DFT results

crystal & space group & case & functional & remark & defect formation enthalpy ΔHf [eV] \\
\hline
ordered In0.625Ga0.375As & P3m1 & neutral Ga antisite on the In site (site 3 of 3), vs. pure elements, 32 atoms/cell & optB86b-vdW & doubtful: it includes the strain energy of another functional's geometry & -0.3 \\